* yttrium barium silver oxide (YBa2Ag3O6) (space group P4/mmm), under an applied pressure of 12 GPa: HSE06 hybrid DFT theoretical band gap 0.00 eV
* titanium tin platinum sulfide (TiSnPtS6) (space group P3m1): SCAN theoretical band gap 0.46 eV